DFT results

According to r2SCAN meta-GGA, TlZrN2 (thallium zirconium nitride) (P63/mmc) has a spin polarisation of the current, negative for the minority spin of 0.0 %.
According to DFT (PBE), TiFeSb (titanium iron antimonide) (F-43m) has a spin polarisation of the current, negative for the minority spin of -85 % and an excess of the majority spin's squared plasma frequency over the minority's of -6.5 eV².
According to r2SCAN+rVV10, ScCu2Si2 (I4/mmm) has a spin polarisation of the current, negative for the minority spin of 0.0 %.
At the r2SCAN+rVV10 level, Cs3CdIn8 intermetallic (I-4m2) shows a spin polarisation of the current, negative for the minority spin of 0.0 %, a root-mean-square Fermi velocity of 5.00 10⁵ m/s, a lowest plasma frequency of any direction of 0.83 eV, a resistivity times mean free path of 62.0 10⁻¹⁶ Ω m², a resistivity times mean free path, along the best axis of 44.6 10⁻¹⁶ Ω m² and a resistivity times mean free path, along the worst axis of 279.6 10⁻¹⁶ Ω m².
At the r2SCAN+rVV10 level, CaTe2Br (Cmcm) shows a spin polarisation of the current, negative for the minority spin of 0.0 %, a root-mean-square Fermi velocity of 17.16 10⁵ m/s, a lowest plasma frequency of any direction of 0.11 eV, a resistivity times mean free path of 19.9 10⁻¹⁶ Ω m², a resistivity times mean free path, along the best axis of 13.1 10⁻¹⁶ Ω m² and a highest plasma frequency of any direction of 8.03 eV.
At the r2SCAN meta-GGA level, Ni2PdZn2 intermetallic (I4/mmm) shows a spin polarisation of the current, negative for the minority spin of 0.0 %, a lowest plasma frequency of any direction of 5.19 eV, a highest plasma frequency of any direction of 5.48 eV, a resistivity times mean free path of 9.7 10⁻¹⁶ Ω m², a resistivity times mean free path, along the best axis of 9.7 10⁻¹⁶ Ω m² and a resistivity times mean free path, along the worst axis of 9.8 10⁻¹⁶ Ω m².
At the DFT (PBEsol) level, Lu2Ir2Be intermetallic (Immm) shows a spin polarisation of the current, negative for the minority spin of 0.0 % and a difference between the highest and the lowest plasma frequency of 2.25 eV.
At the r2SCAN+rVV10 level, Y2RuSi3 (P6/mmm) shows a spin polarisation of the current, negative for the minority spin of 0.0 %, a root-mean-square Fermi velocity of 4.00 10⁵ m/s, a lowest plasma frequency of any direction of 2.52 eV, a resistivity times mean free path of 24.2 10⁻¹⁶ Ω m², a resistivity times mean free path, along the best axis of 14.6 10⁻¹⁶ Ω m² and a resistivity times mean free path, along the worst axis of 36.2 10⁻¹⁶ Ω m².
According to r2SCAN+rVV10, K2NiP (potassium nickel phosphide) (P-6m2) has a spin polarisation of the current, negative for the minority spin of 0.0 %, a root-mean-square Fermi velocity of 6.27 10⁵ m/s, a lowest plasma frequency of any direction of 0.67 eV, a resistivity times mean free path of 25.6 10⁻¹⁶ Ω m², a resistivity times mean free path, along the best axis of 8.8 10⁻¹⁶ Ω m² and a resistivity times mean free path, along the worst axis of 690.0 10⁻¹⁶ Ω m².
At the DFT (PBEsol) level, Nb6Cu4Ga3 intermetallic (P212121) shows a spin polarisation of the current, negative for the minority spin of 0.0 %.
According to r2SCAN meta-GGA, AuTe2Br (Cmcm) has a spin polarisation of the current, negative for the minority spin of 0.0 %, a lowest plasma frequency of any direction of 0.21 eV, a highest plasma frequency in r2SCAN of 2.02 eV, a resistivity times mean free path of 145.1 10⁻¹⁶ Ω m², a resistivity times mean free path, along the best axis of 87.2 10⁻¹⁶ Ω m² and a root-mean-square Fermi velocity of 5.60 10⁵ m/s.
According to r2SCAN+rVV10, Li7F (lithium fluoride) (R-3m) has a spin polarisation of the current, negative for the minority spin of 0.0 %, a root-mean-square Fermi velocity of 7.82 10⁵ m/s, a lowest plasma frequency of any direction of 0.23 eV, a resistivity times mean free path of 13.2 10⁻¹⁶ Ω m², a resistivity times mean free path, along the best axis of 8.8 10⁻¹⁶ Ω m² and a highest plasma frequency of any direction of 6.66 eV.
At the r2SCAN meta-GGA level, YNiGa4 intermetallic (Cmcm) shows a spin polarisation of the current, negative for the minority spin of 0.0 %, a lowest plasma frequency of any direction of 3.62 eV, a highest plasma frequency of any direction of 5.47 eV, a resistivity times mean free path of 16.3 10⁻¹⁶ Ω m², a resistivity times mean free path, along the best axis of 13.2 10⁻¹⁶ Ω m² and a resistivity times mean free path, along the worst axis of 25.3 10⁻¹⁶ Ω m².
At the r2SCAN meta-GGA level, Th5Si4Te3 (R3m) shows a spin polarisation of the current, negative for the minority spin of 0.0 %, a lowest plasma frequency of any direction of 0.92 eV, a highest plasma frequency of any direction of 4.77 eV, a resistivity times mean free path of 21.5 10⁻¹⁶ Ω m², a resistivity times mean free path, along the best axis of 14.7 10⁻¹⁶ Ω m² and a resistivity times mean free path, along the worst axis of 279.2 10⁻¹⁶ Ω m².
According to r2SCAN meta-GGA, ThPdGa2 intermetallic (Cmcm) has a spin polarisation of the current, negative for the minority spin of 0.0 %.
At the r2SCAN meta-GGA level, La4RuPb2 intermetallic (I-42d) shows a spin polarisation of the current, negative for the minority spin of 0.0 %, a lowest plasma frequency of any direction of 1.51 eV, a highest plasma frequency of any direction of 1.55 eV, a resistivity times mean free path of 39.7 10⁻¹⁶ Ω m², a resistivity times mean free path, along the best axis of 39.3 10⁻¹⁶ Ω m² and a resistivity times mean free path, along the worst axis of 40.0 10⁻¹⁶ Ω m².
At the r2SCAN+rVV10 level, NaSr2Ni3N3 (sodium strontium nickel nitride) (Pmmm) shows a spin polarisation of the current, negative for the minority spin of 0.0 %, a root-mean-square Fermi velocity of 6.22 10⁵ m/s, a lowest plasma frequency of any direction of 1.01 eV, a resistivity times mean free path of 13.3 10⁻¹⁶ Ω m², a resistivity times mean free path, along the best axis of 4.6 10⁻¹⁶ Ω m² and a resistivity times mean free path, along the worst axis of 294.5 10⁻¹⁶ Ω m².
According to r2SCAN+rVV10, La3Cu4P4O2 (I4/mmm) has a spin polarisation of the current, negative for the minority spin of 0.0 %, a root-mean-square Fermi velocity of 4.11 10⁵ m/s, a lowest plasma frequency of any direction of 1.03 eV, a resistivity times mean free path of 32.9 10⁻¹⁶ Ω m², a resistivity times mean free path, along the best axis of 24.1 10⁻¹⁶ Ω m² and a resistivity times mean free path, along the worst axis of 123.9 10⁻¹⁶ Ω m².
At the DFT (PBEsol) level, CrB-type HfAl (Cmcm) shows a spin polarisation of the current, negative for the minority spin of 0.0 % and a difference between the highest and the lowest plasma frequency of 2.95 eV.
According to r2SCAN meta-GGA, BiTaS2 (bismuth tantalum sulfide) (P63/mmc) has a spin polarisation of the current, negative for the minority spin of 0.0 %, a lowest plasma frequency of any direction of 1.92 eV, a highest plasma frequency of any direction of 6.20 eV, a resistivity times mean free path of 22.1 10⁻¹⁶ Ω m², a resistivity times mean free path, along the best axis of 15.9 10⁻¹⁶ Ω m² and a resistivity times mean free path, along the worst axis of 98.4 10⁻¹⁶ Ω m².
According to DFT (PBE), LiIr2Ga intermetallic (Fm-3m) has a spin polarisation of the current, negative for the minority spin of 0.0 %.
At the r2SCAN+D4 level, Ta2BSe2 (R-3m) shows a spin polarisation of the current, negative for the minority spin of 0.0 %, a root-mean-square Fermi velocity of 3.98 10⁵ m/s, a lowest plasma frequency of any direction of 2.88 eV, a highest plasma frequency of any direction of 4.01 eV, a resistivity times mean free path of 19.3 10⁻¹⁶ Ω m² and a resistivity times mean free path, along the best axis of 13.6 10⁻¹⁶ Ω m².
At the r2SCAN meta-GGA level, MgGa2 intermetallic (P63/mmc) shows a spin polarisation of the current, negative for the minority spin of 0.0 %.
According to r2SCAN meta-GGA, Zr3AsSe3 (P3m1) has a spin polarisation of the current, negative for the minority spin of 0.0 %, a lowest plasma frequency of any direction of 0.31 eV, a highest plasma frequency of any direction of 2.29 eV, a resistivity times mean free path of 33.3 10⁻¹⁶ Ω m², a resistivity times mean free path, along the best axis of 22.5 10⁻¹⁶ Ω m² and a resistivity times mean free path, along the worst axis of 768.1 10⁻¹⁶ Ω m².